Simulation summary

Formula; System; Theory; d_avg(Lu–N) [Å]; d_avg(Lu–C) [Å]; Closest intermolecular C···H contact [Å]; Shortest H···H contact between neighboring molecules [Å]; Shortest C···C contact between neighboring molecules [Å]
solid Lu(hmds)(C5Me5)2; P-3 molecular solid, 6 f.u. in each primitive cell, hypothetical packing borrowed from the analogous lanthanum compound; rev-vdW-DF2; 2.194; 2.648; 2.51; 2.15; 3.48